crystal; symmetry; case; functional; remark; result
TiRu3O8; P21/c; -; r2SCAN meta-GGA; -; net spin moment 0.0 μB/atom
Sc2Zr2GeO6(BO3)2; C2; -; r2SCAN meta-GGA; -; bulk modulus B 197 GPa
CsMg3GeBi; P4/nmm; -; HSE06 hybrid DFT; -; net spin moment 0.0 μB/atom
CdAgCsTe2; Pnma; -; HSE06+D3; -; formation energy per atom -0.7 eV/atom
SnCdCs2Se4; C2/c; temperature: 300, mass of: Cs, mass: 39.1; Boltzmann equation in r2SCAN+rVV10, with Cs's mass set to 39.1; -; "coherence fraction κC/(κP + κC) at 300 K from r2SCAN BTE calculations with one element's mass modified 48.69 %; 4-phonon to total scattering rate ratio τ_4ph⁻¹/τ_tot⁻¹ for heat-carrying modes with one element's mass rescaled (phonon BTE, r2SCAN, 300 K) 27.1 %; mean free path above which phonons carry half of the heat at 300 K (Boltzmann transport equation, r²SCAN, altered mass for one element) 13.8 nm; lattice thermal conductivity along the a axis at 300 K from the Boltzmann transport equation in r2SCAN with the atomic mass of one element changed 0.35 W/m·K; r2SCAN lattice thermal conductivity κ_lat in the b direction at 300 K from the Boltzmann transport equation with one element's mass altered 0.34 W/m·K; κL along c at 300 K (r2SCAN BTE, mass of one atomic species changed) 0.23 W/m·K"
pyrite-type RuSe2; -; -; r2SCAN meta-GGA; -; "shear elastic modulus 103 GPa; Young's modulus (Y) 252 GPa"
TaHfMgDy4LiO12; P-1; gap: G0W0; the Bethe-Salpeter equation (on r2SCAN's bands, from G0W0's gap); 4f levels left out; theoretical excitation energy of the lowest bright exciton (using the G0W0 quasiparticle gap) 5.65 eV
Pt2PdTe3; P63/mmc; (10-10) facet; r2SCAN+rVV10; -; specific surface energy 0.7 J/m^2
BeTiSi; Imma; -; r2SCAN meta-GGA; -; net spin moment 0.0 μB/atom
Cs2RbBiTe3; P213; -; r2SCAN+rVV10; -; "crystallographic density Dx 4.75 g/cm3; energy above the lowest-energy combination of other phases 19 meV/atom; cohesive energy 2.73 eV/atom"
Re2KCs3N6; Cm; -; r2SCAN meta-GGA; -; formation energy per atom -0.5 eV/atom
Pd3K2Te4; P6222; -; r2SCAN meta-GGA; -; "BTE-calculated LTC along the a axis at 300 K using r2SCAN 0.49 W/m·K; lattice thermal cond. κ_latt ∥ b (T = 300 K, r2SCAN, Boltzmann eq.) 0.49 W/m·K; c-axis lattice thermal conductivity at 300 K from the Boltzmann transport equation with r2SCAN 0.22 W/m·K; phonon mean-free-path at a normalised accumulated thermal conductivity of 0.5 at 300 K (Peierls–Boltzmann equation, r²SCAN) 7.3 nm; isotopically pure average lattice thermal conductivity at 300 K (r2SCAN, BTE) 0.40 W/m·K; four-phonon scattering fraction for heat-carrying modes at 300 K from the Boltzmann transport equation with r2SCAN 17.0 %"